Simulation summary

GGA-PBEsol gives the Nb-W compound Nb₃W₅ (space group Im3̄m) a Poisson's ratio (Hill average) of 0.317, a longitudinal speed of sound in a polycrystal of 5.236 km/s, a transverse speed of sound in a polycrystal of 2.708 km/s and an elastic Debye temperature of 356.3 K.

HSE gives Ni3AgSn2Sb (space group Cm) (+3% biaxial strain in the (100) plane) a volume of 17.6 Å³ per atom.

PET-OMat-S (machine-learned potential) gives the Mn-Co-Ni compound Mn₄Co₃Ni (space group P4/mmm) a volume of 11.8 Å³ per atom.

vdW-DF-cx gives LaCoGe (space group P4/nmm) (spins ferromagnetic) (remark: doubtful: it includes the strain energy of another functional's geometry) a formation energy of -0.60 eV per atom.

HSEsol predicts that the Zr-Mn-In compound ZrMn₄In (space group F4̄3m) (all spins aligned parallel) has a density of states within about 0.2 eV of the Fermi level of 0.356 states/eV per atom, a spin polarisation near the Fermi level of 35.60 % and a largest spin moment on one atom of 3.459 μB.

v2-sregTM predicts that HfSTe (space group Aem2) has a density of states within about 0.2 eV of the Fermi level of 0.173 states/eV per atom.

DD-RSH-CAM predicts that Ge1 Mg2 S4 (space group P3̄m1) (same cell size and shape as Mg₂SiS₄) has a computed band gap of 3.36 eV.

MGGAC gives C₂H₄N₄ (space group Cc) (remark: doubtful) an electron effective mass of 8.89 electron masses.